{"compound": "AuAg₂In₃", "space_group": "#38", "system": "uniaxial strain ∥ [100]: +2%, transverse dimensions constant", "method": "LDA", "DOS near EF (about ±0.2 eV) [states/eV per atom]": 0.296, "strain energy [meV per atom]": 3.704, "σ (uniaxial, tension positive) [GPa]": 3.036}
{"compound": "TiSiN₂O", "space_group": "#9", "method": "SevenNet-0+D3(BJ) (machine-learned potential)", "bulk modulus [GPa]": 86}
{"compound": "HfZrTe2Se2", "system": "sheet, +1.6% biaxial strain in its plane", "method": "WC", "mean in-plane 2D stress (positive = tensile) [N/m]": 1.145}
{"compound": "Ag12Sn3Sb", "space_group": "Pmm2", "system": "+0.8% uniaxial strain along [001]", "method": "PBEsol", "volume per atom [Å³/atom]": 18.3}
{"compound": "SnPbO₂", "space_group": "#8", "method": "r²SCAN", "remark": "doubtful: it includes the strain energy of another functional's geometry", "E_form [eV/atom]": -1.23}
{"compound": "InNO4", "space_group": "P3221", "system": "-3% uniaxial strain along [11-20]", "method": "PBE", "calculated electronic band gap [eV]": 1.50}
{"compound": "AlBN2", "space_group": "P-4m2", "system": "-2% biaxial strain in the (100) plane", "method": "PBE", "remark": "without LO-TO splitting", "highest-frequency Γ mode without LO–TO splitting [cm-1]": 953}
{"compound": "Ge₃Si₅", "space_group": "#156", "system": "-3% (0001) biaxial strain, out-of-plane dimension fixed", "method": "HSE06", "calculated electronic band gap [eV]": 0.69}
{"compound": "Sr3SnO4", "system": "sheet", "method": "HSE06", "remark": "doubtful", "VBM depth below vacuum [eV]": 3.47}
{"compound": "ZrTi₃Si₃Ge", "space_group": "#6", "system": "+2.4% (001) biaxial strain", "method": "LDA", "DOS near EF (about ±0.2 eV) [states/eV per atom]": 0.397}
{"compound": "Ta4WC5", "space_group": "I4/m", "system": "+1.5% uniaxial strain along [001]", "method": "LDA (VWN)", "DOS near EF (about ±0.2 eV) [states/eV per atom]": 0.360}
{"compound": "ZrPdS4", "space_group": "P2/m", "system": "+2.4% biaxial strain in the (100) plane, other dimensions held", "method": "rVV10", "lowest zone-centre optic mode frequency (negative when imaginary) [cm-1]": -74.49}